{"compound": "dissociation of adsorbed cyclo[C(CH2CH3)CH2CH2CH2CHCH] into cyclo[C(CH2CH3)CH2CH2CHCHCH]* and H* on Mo(321)", "method": "r2SCAN+rVV10//rev-vdW-DF2", "remark": "not checked against measurements", "reaction energy with each species adsorbed separately [eV]": -0.56}
{"compound": "the aqueous conversion of [Cu(C6H15NO3)(H2O)]⁺ (roughly tetrahedral, singlet, ligand bound by 2 alcohol OH and 1 amine N, protonated at alcohol O and coordinated alcohol O ×2) to [Cu(C6H15NO3)]⁺ (tetrahedral, singlet, ligand bound by 3 alcohol OH and 1 amine N, protonated at coordinated alcohol O ×3)", "system": "balanced by liquid water; ligand, in any protonation state: triethanolamine", "method": "r2SCAN-D4/SMD//B3LYP-D4 with no outer waters", "remark": "not checked against measurements", "standard-state Gibbs free energy change (25 °C) [kJ mol⁻¹]": 22.4}
{"compound": "surface reaction Mo(NH)Cl4(ads) → MoNCl4(ads) + H(ads) on the Mo/N-terminated (001) plane of β-Mo2N", "method": "harmonic transition-state theory on optB88-vdW//rev-vdW-DF2", "remark": "the same calculation in rev-vdW-DF2 missed its lab check on barriers; only an estimate, as no saddle converged; further bonds break past the saddle", "log10 k_fwd (s⁻¹) at 200 °C": -1.8, "log10 k_fwd (s⁻¹) at 300 °C": 1.0, "log10 k_fwd (s⁻¹) at 400 °C": 3.0, "log10 of the backward rate constant in site⁻¹ s⁻¹ at 300 °C and unit coverages": 1.6}
{"compound": "monoclinic P21/c ZrO2", "system": "clamped to the polar phase's (011) plane at +3% biaxial strain, in its own lowest orientation", "method": "LDA", "remark": "not checked against measurements", "min(apc, bpc, cpc) [Å]": 4.892, "intermediate axis length of the pseudocubic unit cell [Å]": 5.018, "maximum pseudocubic lattice parameter [Å]": 5.370}
{"compound": "InGaZnO4", "space_group": "#10", "system": "vacancy–Ga defect pair (VIn–GaZn), with its cations ordered, in its lowest form at each charge", "method": "DD-r2SCAN", "remark": "not checked against measurements", "charge-state transition level (-/2-) referenced to the VBM [eV]": 1.93, "pressure derivative of the (-1/-2) level position above the valence-band maximum [meV/GPa]": -5, "pressure dependence of the (-1/-2) level depth below EC, d(EC − ET)/dP [meV/GPa]": 28}
{"compound": "amorphous SiO2 with 4.1×10¹⁴ OH/cm²", "system": "reaction O-SiH(NMe2)2* + H2O → O-SiH(NMe2)(OH)* + HNMe2 (co-reactant's ligand exchange; following O-H* + SiH(NMe2)3 → O-SiH(NMe2)2* + HNMe2; the grafted Si is bonded to one O of the surface), 1.45 nm² cell", "method": "r2SCAN+rVV10", "remark": "this method missed its lab check on barriers; a higher saddle may lie on the way; one patch of a glass that a learned potential made; the by-product is still bonded", "barrier for the back reaction of the adsorbed products [eV]": 0.41}
{"compound": "amorphous multicomponent oxide with In, Ga and Zn cations in a mole ratio of 3:1:1", "system": "O atom (neighbours Zn at 1.99 Å (which has 4 O), In at 2.07 Å (5 O), In at 2.09 Å (5 O)), defect-free, quenched sample 2, 1 eV broadening, energy scale calibrated to ZnO's measured peak", "method": "r2SCAN with half a core hole", "remark": "not checked against measurements; a learned potential made the glass", "O K-edge XANES peak height (absolute cross section, peak 1 of 3) [Mb]": 0.93, "cross section at the 2nd of 3 maxima in the O K-edge NEXAFS [Mb]": 0.93, "σ_abs at the 3rd of 3 O K-edge peaks [Mb]": 0.73}
{"compound": "AlH(CH3)F* → Al(CH3)F* + H* on the Al-terminated RuAl(100) surface", "method": "RPBE//rev-vdW-DF2", "activation energy from the adsorbed reactant [eV]": 0.97, "apparent activation barrier, referenced to the gas-phase reactant [eV]": -0.80}
{"compound": "gaseous SnCl3(NH2)⁺", "system": "doublet, cation of: amidotrichlorotin", "method": "ωB97X-D3(BJ)", "distance from central Sn to ligand Cl [Å]": 2.241, "Sn–N interatomic distance [Å]": 2.201, "smallest chlorine–tin–chlorine angle [deg]": 117, "maximum bond angle θ(Cl-Sn-Cl) [deg]": 118, "smallest angle between Sn–Cl and Sn–N bonds at the same Sn atom [deg]": 99, "maximum Cl–Sn–N valence angle [deg]": 100}
{"compound": "amorphous multicomponent oxide with In, Ga and Zn cations in a mole ratio of 1:1:2", "system": "Ga atom (bonded to 4 O at 1.80 to 1.88 Å), defect-free, quenched sample 4", "method": "r2SCAN with semicore states", "remark": "such values missed their lab check; a learned potential made the glass", "⁷¹Ga quadrupole coupling C_Q (eQV_zz/h) [MHz]": -14.3}
{"compound": "layered hexagonal (held flat) AlN with Zn on 8.33% of the cation sites and Zr on 8.33% of the cation sites", "system": "stress-free, one quasi-random Al40Zn4Zr4N48 cell", "method": "r2SCAN+rVV10", "ECN(Al)": 4.4, "average bond length lav of Al [Å]": 1.948, "ECN(Zn)": 4.7, "average bond length lav of Zn [Å]": 2.077, "ECN(Zr)": 4.8, "average bond length lav of Zr [Å]": 2.086}
{"compound": "amorphous ternary oxide containing indium and gallium in a mole ratio of 1 to 1", "system": "O atom (bonded to 1 In and 2 Ga; to 2 In and 2 Ga without the defect; 3.96 Å from the defect) at an O vacancy (charge +2; the missing O was bonded to 1 In and 2 Ga; nearest metals In at 2.1 Å, Ga at 2.2 Å, Ga at 2.3 Å, Ga at 2.7 Å and Ga at 3.2 Å)", "method": "LAK on r2SCAN geometries", "remark": "such values missed their lab check; a learned potential made the glass; includes a lasting rearrangement of the glass", "oxygen-17 quadrupolar coupling C_Q [MHz]": 4.44}
{"compound": "CH3C(CH3)OH* → CH3C(CH3)O* + H* on Ir(111)", "method": "harmonic transition-state theory on RPBE//rev-vdW-DF2", "log10 k_fwd (s⁻¹) at 200 °C": 6.4, "log10 k_fwd (s⁻¹) at 300 °C": 7.6, "log10 k_fwd (s⁻¹) at 400 °C": 8.3, "log10 of the backward rate constant in site⁻¹ s⁻¹ at 300 °C and unit coverages": 6.8}
{"compound": "wurtzite AlN", "space_group": "#186", "system": "substitutional Mo on the Al site (MoAl), charge +3", "method": "HSE06", "remark": "from a small supercell, whose images affect the defect strongly", "molybdenum–nitrogen distance for the 3 closest nitrogen neighbors [Å]": 1.85, "radial force constant kr between Mo and each of its 3 nearest N neighbours [eV/Å²]": 21.7, "separation between molybdenum and its 4th closest neighboring nitrogen atom [Å]": 1.85, "spring constant along the line from molybdenum to the 4th closest nitrogen atom [eV/Å²]": 20.4}
{"compound": "shorted capacitor of polar (Pca21) Hf0.5Zr0.5O2 (001) on W(110) and under Mo(110)", "system": "8 cation planes thick, ordered alloy, bcc W and bcc Mo strained to fit the film, abrupt single-domain model, polarization counted from cubic fluorite", "method": "r2SCAN+rVV10", "remark": "not checked against measurements; sensitive to the k-mesh", "average electron barrier of the two contacts, poled up minus poled down [eV]": -0.29}
{"compound": "Cl→Al substitution (Cl in place of Al) at the Σ3 (111)[1-10] symmetric tilt GB in CsCl-structure IrAl", "system": "substituting on the most open Al site, one solute atom per 0.62 nm²", "method": "r2SCAN", "remark": "not checked against measurements", "segregation energy E_seg (zero: solute substituting in bulk IrAl, negative: bound) [eV]": -2.12}